In2GaF5 (space group C2/c, No. 15) by r2SCAN+rVV10 -> field gradient Vzz (In) -8.99 ×10²¹ V/m², field gradient's asymmetry (In) 0.56, quadrupole coupling size (In) 168 MHz, highest NQR line (In) 27.2 MHz, field gradient Vzz (Ga) 6.83 ×10²¹ V/m², field gradient's asymmetry (Ga) 0.43
BiFeIrO6 (space group P-31c, No. 163) by r2SCAN+U -> field gradient Vzz (O) -11.1 ×10²¹ V/m², field gradient's asymmetry (O) 0.03, quadrupole coupling size (O) 6.88 MHz, highest NQR line (O) 2.06 MHz
Mg2Pt2Al (space group Immm, No. 71) by DFT-r2SCAN -> field gradient Vzz (Mg) -1.10 ×10²¹ V/m², field gradient's asymmetry (Mg) 0.35, quadrupole coupling size (Mg) 5.30 MHz, highest NQR line (Mg) 1.55 MHz, field gradient Vzz (Al) 6.14 ×10²¹ V/m², field gradient's asymmetry (Al) 0.50
YRuSi2 (space group Pnma) by DFT-r2SCAN -> field gradient Vzz (Y) -2.02 ×10²¹ V/m², field gradient's asymmetry (Y) 0.39, field gradient Vzz (Ru) 3.26 ×10²¹ V/m², field gradient's asymmetry (Ru) 0.86, quadrupole coupling size (Ru) 36.3 MHz, highest NQR line (Ru) 9.83 MHz